[DFT-r2SCAN] MnAl2Si (P63/mmc): α_sol (flat surface) = 56 %, visible light transmittance of a film 10 nm thick = 40 %, localised surface plasmon Q factor (−ε1/ε2) for 633 nm light = 0.00, R at 633 nm = 37 %
[Boltzmann equation in the hybrid HSE06] tetragonal KLa5Te8 (I-4): fraction of the lattice thermal conductivity due to wave-like tunneling at 300 K with the HSE06 hybrid functional = 15.88 %, highest-to-lowest directional ratio of lattice thermal conductivity κl at 300 K obtained by solving the BTE with HSE06 = 1.18, HSE06-BTE phonon thermal conductivity at 300 K, minimised over all directions = 0.97 W/m·K, mode-averaged phonon linewidth normalized by frequency at 300 K with the HSE06 hybrid functional = 1.7 %, HSE06-BTE ⟨κl⟩ at 300 K = 1.03 W/m·K